At the LAK on r2SCAN geometries level, an In atom (neighbours O at 2.06, 2.08, 2.12, 2.22, 2.41 and 2.44 Å; nearest metal Zn at 2.99 Å; 5.47 Å from the defect) at an O vacancy holding one H (charge 0; as H on metal; the missing O was bonded to 1 In, 1 Ga and 1 Zn; nearest metals Ga at 1.3 Å, Zn at 2.2 Å, In at 2.3 Å, In at 3.1 Å and Ga at 3.5 Å) in amorphous InGaZnO4 generated with a cooling rate of 270 K/ps (remark: not checked against measurements; a learned potential made the glass; it may ionize in a larger cell; the isotropic part lacks core polarization; this form is never the stable one in HSE06) shows a Fermi contact term for ¹¹⁵In of 50.7 MHz, an A_min(¹¹⁵In) (hyperfine principal value of smallest magnitude) of 50.1 MHz, a second-strongest principal hyperfine coupling to the indium-115 nucleus of 50.3 MHz and a principal ¹¹⁵In hyperfine coupling constant of greatest magnitude of 51.6 MHz.
According to DFT (r2SCAN), a Ga–H defect pair (Ga_Al–H_i) in α-Al2O3 in R-3c, rhombohedral (spin magnetic moments of 0 and 1 μB in charge states +1 and 0, respectively, metastable in charge state +1) (remark: one charge is never the lowest (negative U); one vibration describes it poorly; from an extrapolated curve; such values missed their lab check) has a Huang–Rhys factor for lattice relaxation after the charge-state change +1 → 0, evaluated in charge state 0 of 56.
At the r2SCAN+rVV10 level, S adsorbed on clean Ir(100), coverage 6.8 nm⁻² (in-plane supercell area: 1.18 nm2) (remark: this method missed its lab check on level shifts) shows an electronic work function of 5.00 eV and a change in work function from the unmodified surface of -0.74 eV.
According to optB86b-vdW on r2SCAN geometries, migration of the Be interstitial in NbN in P-6m2, hexagonal (remark: not checked against measurements) has an activation energy for migration within the (001) plane of 4.77 eV, an upper bound on the barrier to 3D long-range migration, Em of 5.25 eV and a transition-state solution energy of Be, highest saddle, vs. elemental bulk Be of 6.89 eV.
At the HISS level, a Si vacancy with added H near the interface of SiO2 on Si(001) (model 3) (distance from interface 1 into the Si: 3.4 Å) (remark: one site in one model; a nearby site is lower; a lower state of another sort isn't counted; includes a wider rearrangement of the stack; its rebonding leaves an atom further out short of a bond; not checked against measurements) shows a passivation reaction energy referenced to molecular H2 (EF at Si mid-gap, negative = exothermic) of -0.83 eV.
According to r2SCAN molecular dynamics, the recoil ejection of HfF from the surface of hydroxylated monoclinic HfO2(-111) (2.3 terminal and 2.3 bridging OH per nm²) with OH replaced by F at 3.1 per nm² (20.18 eV recoil along the outward surface normal applied to HfF as a unit, bridging ligands included, 6 Hf-O and 1 F-Hf surface bonds, Hf 2.01 Å beneath the topmost atom, 1.31 nm² supercell, T = 0 K, single MD trajectory, fragment taken as the kicked atoms with any ligands carried along, less any that detached) (remark: may be off, as the trajectory didn't conserve energy well) has a height gained by the departing fragment at t = 135.95 fs of 3.50 Å, a height gained by the departing fragment at t = 177.26 fs of 4.01 Å, a height gained by the departing fragment at t = 242.12 fs of 4.51 Å, a height gained by the departing fragment at t = 305.22 fs of 5.00 Å and a height gained by the departing fragment at t = 385.5 fs of 5.51 Å.
According to rev-vdW-DF2, the reaction Rh(EtCp)(chd)* → Rh(chd)* + (EtCp)* on Rh(111) precovered with 7.6 O per nm² (1.57 nm² cell, chd: 1,3-cyclohexadiene) (remark: this method missed its lab check on clean surfaces' barriers; the layer has a lower arrangement that the search missed; counts from the reactant's rearranged layer; the top may be too high, as its layer is in a higher form than the reactant's; the search may have missed a lower arrangement of the layer; any barrier to entering the layer is left out; DFT didn't follow the whole path) has an apparent activation barrier, referenced to the gas-phase reactant of 0.03 eV.
According to harmonic transition-state theory on optB88-vdW//rev-vdW-DF2, the conversion of Ta(NH)I3* to Ta(HI)NI2* on N-terminated ε-TaN(10-11) (remark: the same calculation in rev-vdW-DF2 missed its lab check on barriers; a pose with a barely broken bond is lower; the path's real top is probably higher; only an estimate, as no saddle converged) has a base-10 logarithm of the forward reaction rate constant in s⁻¹ at 200 °C of 6.4, a base-10 logarithm of the forward reaction rate constant in s⁻¹ at 300 °C of 7.7 and a base-10 logarithm of the forward reaction rate constant in s⁻¹ at 400 °C of 8.6.